Simulation summary

| crystal | space group | case | functional | remark | result |
|---|---|---|---|---|---|
| Sc2SeTe2 | - | sheet | PBEsol | - | mean distance to the nearest neighbour 2.810 Å; height between the outermost atoms 6.632 Å; lattice constant a 3.941 Å; mean distance from the Sc site to its 6 nearest neighbours 2.815 Å |
| PbGe | F-43m | on the lattice of SnGe | r2SCAN | - | mean distance to the nearest neighbour 2.653 Å; mean distance from the Pb site to its 4 nearest neighbours 2.653 Å |
| rock-salt lanthanum phosphide | Fm-3m | same cell size and shape as LaSe | PBE | - | mean distance to the nearest neighbour 3.052 Å; mean distance from the P site to its 6 nearest neighbours 3.052 Å |
| NiPd2PtSi4 | Pm | +2.25% [001]/[010] shear strain | PBEsol | - | mean distance to the nearest neighbour 2.372 Å; shortest distance from Si to its first shell of neighbours 2.342 Å; longest distance from Si to its first shell of neighbours 2.825 Å |
| NaNO3 | R3m | on the lattice of AgNO3 | r2SCAN | - | mean distance to the nearest neighbour 1.503 Å; mean distance from the Na site to its 9 nearest neighbours 2.627 Å |
| CsRb3H4 | Pm-3m | +1.5% uniaxial strain along [110], other dimensions held | PBEsol | - | mean distance to the nearest neighbour 3.016 Å; shortest distance from Rb to its first shell of neighbours 3.016 Å; longest distance from Rb to its first shell of neighbours 3.039 Å |
| In3NAs2 | Imm2 | ε_biax = +3% in the (001) plane, all other strains zero | PBEsol | - | mean distance to the nearest neighbour 2.364 Å; shortest distance from As to its first shell of neighbours 2.643 Å; longest distance from As to its first shell of neighbours 2.707 Å |
| TaScN2 | P63/mmc | +0.75% [11-20]/[0001] shear strain | PBE | - | mean distance to the nearest neighbour 2.205 Å; shortest distance from Sc to its first shell of neighbours 2.202 Å; longest distance from Sc to its first shell of neighbours 2.218 Å |
| SnGeSi6 | P-42m | +2.25% strain along the [110] axis, no transverse cell relaxation | PBE | - | mean distance to the nearest neighbour 2.436 Å; shortest distance from Ge to its first shell of neighbours 2.450 Å; longest distance from Ge to its first shell of neighbours 2.467 Å |
| GaInAs2 | C2/m | on the lattice of GaInSb2 | PBE | - | mean distance to the nearest neighbour 2.868 Å; mean distance from the As site to its 8 nearest neighbours 3.144 Å |
| Al4NiPtIr2 | Pm | same cell size and shape as Ir2PtNiSi4 | PBE | - | mean distance to the nearest neighbour 2.433 Å; mean distance from the Al site to its 8 nearest neighbours 2.551 Å |
| Na6Se5O | P31m | same cell size and shape as Na6S5O | PBEsol | - | mean distance to the nearest neighbour 2.439 Å; mean distance from the Se site to its first shell of neighbours 2.428 Å |
| Al3Y2B3N8 | Pm | same cell size and shape as In2Al3B3N8 | r2SCAN | - | mean distance to the nearest neighbour 1.716 Å; mean distance from the Y site to its 4 nearest neighbours 2.149 Å |
| α-cadmium sulfate | - | ε_biax = +3% in the (100) plane, all other strains zero | PBE | - | mean distance to the nearest neighbour 1.629 Å; shortest distance from S to its first shell of neighbours 1.476 Å; longest distance from S to its first shell of neighbours 1.519 Å |
| GeSi3C3Sn | P3m1 | +2% biaxial strain in the (0001) plane, other dimensions held | rev-vdW-DF2 | - | mean distance to the nearest neighbour 2.014 Å; shortest distance from Sn to its first shell of neighbours 2.066 Å; longest distance from Sn to its first shell of neighbours 2.283 Å |
| zinc-blende indium phosphide | F-43m | +2% strain along the [111] axis, no transverse cell relaxation | PBEsol | - | mean distance to the nearest neighbour 2.559 Å; shortest distance from P to its first shell of neighbours 2.559 Å; longest distance from P to its first shell of neighbours 2.575 Å |
| SnGe2Se3 | Cm | +1.5% [001]/[010] shear strain | PBEsol | - | mean distance to the nearest neighbour 2.677 Å; shortest distance from Ge to its first shell of neighbours 2.629 Å; longest distance from Ge to its first shell of neighbours 3.150 Å |
| Zn6ZrHf | I4mm | same cell size and shape as HfZrAl6 | PBEsol | - | mean distance to the nearest neighbour 2.759 Å; mean distance from the Zn site to its 12 nearest neighbours 2.891 Å |
| SnCo2Si | Imm2 | ε_biax = -3% in the (100) plane, all other strains zero | PBE | - | mean distance to the nearest neighbour 2.368 Å; shortest distance from Sn to its first shell of neighbours 2.449 Å; longest distance from Sn to its first shell of neighbours 2.628 Å |
| NbOSe | - | nanosheet | PBEsol | - | mean distance to the nearest neighbour 2.247 Å; height between the outermost atoms 2.796 Å; lattice constant a 3.178 Å; mean distance from the O site to its 3 nearest neighbours 2.080 Å |
| Al3InC3 | P-6m2 | same cell size and shape as InGa3C3 | PBEsol | - | mean distance to the nearest neighbour 2.026 Å; mean distance from the Al site to its first shell of neighbours 2.046 Å |
| RbNaHI | P4mm | +2% uniaxial strain along [001], other dimensions held | PBE | - | mean distance to the nearest neighbour 2.695 Å; shortest distance from H to its first shell of neighbours 2.212 Å; longest distance from H to its first shell of neighbours 2.212 Å |
| AlFeBi2O6 | R3 | -1.5% strain along the [0001] axis, no transverse cell relaxation | PBEsol | not the ground state | mean distance to the nearest neighbour 1.998 Å; shortest distance from Al to its first shell of neighbours 1.882 Å; longest distance from Al to its first shell of neighbours 1.960 Å |
| NiAs-type MoN | P63/mmc | +2.25% shear strain between [1-100] and [11-20] | PBEsol | - | mean distance to the nearest neighbour 2.154 Å; shortest distance from N to its first shell of neighbours 2.154 Å; longest distance from N to its first shell of neighbours 2.160 Å |